compound  symmetry  system  experiment  theory  calculated electronic band gap [eV]
Ga5 Rh1 Zr3 (10$\bar{1}$0)  P$\bar{6}$2m  5.7 Å film  -  r2SCAN  0.00
Au3 Sc1 (001)  Pmmn  14.9 Å film  -  PBEsol  0.00
YCo2Ge2  I4/mmm  (100) surface, 5.8 Å film  -  r2SCAN  0.00
Ag2 Al7  P$\bar{3}$1m  -  -  r2SCAN  0.00
hexagonal Na$_{3}$P  -  -  -  HSEsol  1.10
Rh  R-3m  (0001) surface, 4.4 Å film  bulk Rh (Fm-3m): band gap 0 eV (a metal, no gap)  rMS-RPBEl  0.00
Ge1 La2 Pd2 (100)  P4/mbm  11.3 Å film  -  r2SCAN  0.00
MgIrZn  -  (110) film, about 9 Å thick  -  r²SCAN-L  0.00
Ba3WO6  R-3  -  -  r2SCAN  3.42
In1 Se4 Y8 (101)  I4/m  11.3 Å film  -  HISS  0.00
Ba1 Ga1 Pd2 (11$\bar{2}$0)  R$\bar{3}$m  8.8 Å film  -  HSEsol+SOC  0.00
Au3 Ga6 Sr2  P$\bar{6}$2m  -  -  HISS  0.00
Co2 Mo1 Rh1  P3m1  -  -  r²SCAN+rVV10  0.00
Mo2 Zn1 (10$\bar{1}$0)  P$\bar{3}$m1  11.5 Å film  -  HSE06  0.00
Co1 Fe1 Ni1 (110)  P4/mmm  3.5 Å film  -  r2SCAN  0.00
Nb2CSe2  P-3m1  -  -  LDA  0.00
C3 Hf2 Nb1 (10$\bar{1}$0)  P$\bar{3}$m1  11.1 Å film  -  r²SCAN+SOC  0.00
Au1 Pt1 Sn2 Sr1  -  (100)-oriented film, about 9 Å thick (on the ordered crystal's own axes), with Pb for the outermost Sn  -  r2SCAN  0.00
Au1 In2 Pd8 (001)  C2/m  12.1 Å film  -  HISS  0.00
In2 Mg1 Rh3 (10$\bar{1}$0)  P$\bar{3}$m1  7.7 Å film  -  HSE03  0.00
SrAgCu2Sb2  P-3m1  (10-10) surface, 15.2 Å film  -  r2SCAN  0.00
Al3 Ir2 La2  C2/m  -  -  HSE06  0.00
AgCu2Al  P4mm  -  -  HSE06  0.00
Cr1 In2 O8 Te1 (010)  Cmmm  6.9 Å film  -  MS0  0.88